CrPd3Zn2 in P4/mmm / DFT-PBE / maximum atomic magnetic moment μ_max: 3.04 μB / saturation magnetic polarisation Js: 0.00 T / abs(P(EF)): 0.0 % / E(lowest non-FM order) − E(FM): -364 meV per magnetic atom
Ti3SbH in #221 / DFT-PBEsol / magnetization M: 0.0 Bohr magnetons per atom